Simulation summary

* ordered ZrRhSb₀.₅As₀.₅ (space group #115): DFT (LDA) (remark: doubtful: it includes the strain energy of another functional's geometry) mixing enthalpy with respect to F-43m ZrRhSb and F-43m ZrRhAs 21.18 meV per atom